Q: What does r2SCAN+rVV10 give for a top Sn atom (originally bonded to 5 O) on bare rutile SnO2(110) (1.29 nm² cell) (remark: sensitive to the slab's thickness)?
A: The Bader charge of the Sn atom is 2.53 e and the length of the Sn atom's shortest bond to the surface is 1.98 Å.